When Ti4VIr3 (I4/mmm) is calculated with DFT (r2SCAN), the ΔH_f is -0.84 eV/atom.

When Sr2PtH4 (I4/mmm) (+1% biaxial strain in the (001) plane) is calculated with optB88-vdW, the lowest zone-center optical phonon frequency (negative if imaginary) is 82.55 cm-1.